Calculations on $\mathrm{Si_{In}}$ (site 1 of 4) in In$_4$Te$_2$SeS in R3m, #160 (1 out of 16) with r2SCAN+D3(BJ) yield a calculated widest gap near the Fermi level of 0.532 eV and a calculated gap between filled and empty levels of 0.000 eV.
With DFT-PBEsol, we obtain for $\mathrm{F_{i}}^{0}$ in Sc$_2$Te$_3$ in Immm, #71 (supercell of 45 atoms) a largest shift of a host atom of 0.931 Å.
Calculations on La4AgGa in P4/mcc with DFT-PBEsol yield a density of states within about 0.4 eV of the Fermi level of 1.274 states/eV per atom.
With HSEsol, we obtain for the V$_5$Cr$_4$Ni (110) surface in P4/mmm, #123 (6.1 Å slab) a calculated band gap of 0.00 eV.